Simulation summary

ZrRuZnIn (F-43m) | PBEsol | elastic stiffness c44: 60.60 GPa | intraband plasma frequency ωp (isotropic average): 4.003 eV | direction-averaged ρλ: 11.35 10⁻¹⁶ Ω m² | isotropic Poisson ratio (VRH): 0.402
CaMg₃O₄ (Pmmm) | r2SCAN0 | computed lowest direct band-gap energy E_dir: 7.000 eV